Computed values

LAK on r²SCAN geometries gives an In atom (neighbours O at 2.06, 2.10, 2.13, 2.18 and 2.23 Å; H at 2.30 Å; nearest metal Ga at 2.90 Å; 2.3 Å from the defect) at interstitial H (charge 0; as H on metal; nearest metals In at 2.3 Å, In at 2.5 Å, In at 2.6 Å, Ga at 2.7 Å and In at 2.8 Å) in amorphous InGaZnO4 of low density (4.75 g/cm³) (remark: a learned potential made the glass; the structure isn't a minimum in HSE06; this form is never the stable one in HSE06) a l = 0 component of the spin population in the atom's PAW augmentation sphere of -0.008 electrons, a p-orbital spin population in the atom's PAW sphere of -0.003 electrons and a d-orbital spin population in the atom's PAW sphere of 0.007 electrons.